| Formula | Space group | Case | Method | Remark | E_form [eV/atom] |
|---|---|---|---|---|---|
| V6IrAu | Pm-3 | - | SOGGA | - | -0.30 |
| Cu8P | I4/mmm | - | PET-MAD-S 1.6 (machine-learned potential) | - | 0.01 |
| CaRuP | P4/nmm | - | HSE06 | doubtful: it includes the strain energy of another functional's geometry | -0.94 |
| Ti3CuAg2S8 | R-3m | - | PET-MAD-S 1.6 (machine-learned potential) | - | -1.04 |
| Ni5Si | Cmmm | - | HSE06 | doubtful: it includes the strain energy of another functional's geometry | -0.28 |
| Sc4Ag2ZnGa | R-3m | - | SOGGA | doubtful: it includes the strain energy of another functional's geometry | -0.39 |
| Sc5BiSe4 | Immm | - | SevenNet-0 (machine-learned potential) | - | -1.45 |
| SrH2PbO2Br2 | Cm | - | TM | doubtful: it includes the strain energy of another functional's geometry | -1.65 |
| Cs3RbLi2Sb2 | Pm | - | PBEsol | - | -0.47 |
| WReS4 | Pmmn | 2D slab, 1 layer | r2SCAN+rVV10 | - | -0.63 |
| MnNi3 | P6_3/mmc | - | HSE06 | doubtful: it includes the strain energy of another functional's geometry | -0.20 |
| Pt8Ag | P-31m | - | rVV10 | doubtful: it includes the strain energy of another functional's geometry | 0.06 |
| CaC2N2S2 | C2/c | - | LDA | doubtful: it includes the strain energy of another functional's geometry | -0.50 |
| RhCo5Ni2 | Pmmn | - | PET-OMat-S (machine-learned potential) | - | 0.00 |
| InGa7P5As3 | Cm | - | PBEsol | - | -0.34 |
| CuGa2PSeS | C222_1 | - | PET-OMAD-S (machine-learned potential) | - | -0.49 |
| CoCl3 | R-3 | sheet, 1 layer | r2SCAN+rVV10 | - | -0.88 |
| BiInS3 | Pnma | - | PBEsol | - | -0.51 |
| BiSbP2Te6 | Cm | - | HSE06+D3(BJ) | doubtful: it includes the strain energy of another functional's geometry | 0.05 |
| La6SbBi5 | C2/m | - | HSE06 | doubtful: it includes the strain energy of another functional's geometry | -1.34 |
| Ti2TaAl3 | Cmmm | - | optB88-vdW | doubtful: it includes the strain energy of another functional's geometry | -0.36 |
| Au2AgZn | R-3m | - | r2SCAN+SOC | doubtful: it includes the strain energy of another functional's geometry | -0.11 |
| Ba5Se4Te | I4/m | - | PBEsol | - | -2.00 |
| Co6BSn2 | Fm-3m | - | PBEsol | - | -0.13 |